| Crystal | Symmetry | Case | Functional | avg. NN distance rNN [Å] | z_max − z_min of the slab's atomic positions [Å] | min. internuclear distance [Å] |
|---|---|---|---|---|---|---|
| Ti3Al | No. 139 | (100)-oriented surface, 7.9 Å film | r²SCAN | 2.725 | 5.906 | 2.708 |